With RPBE, we obtain for diffusion of the pair of substitutional F and a vacancy on N sites along the Σ5 (310)[001] symmetric tilt grain boundary in rock-salt TiN (remark: not checked against measurements) an E_segr vs the same defect in bulk TiN (<0 = bound) of -1.76 eV.